First-principles data

Task: estimate the r2SCAN meta-GGA result for an In atom (neighbours O at 2.07, 2.12, 2.17, 2.18 and 2.20 Å; nearest metal In at 3.29 Å; 6.44 Å from the defect) at an O vacancy holding one H (charge 0; as H on metal; the missing O was bonded to 2 In and 1 Zn; nearest metals In at 2.0 Å, Zn at 2.1 Å, In at 2.6 Å, Ga at 3.2 Å and Ga at 3.3 Å) in amorphous InGaZnO4 generated with a cooling rate of 270 K/ps (remark: a learned potential made the glass; it may ionize in a larger cell; this form is never the stable one in HSE06).
Answer: local s spin magnetization inside the PAW sphere 0.009 electrons, p-orbital spin population in the atom's PAW sphere 0.002 electrons and d contribution to the atomic spin moment inside the PAW sphere 0.000 electrons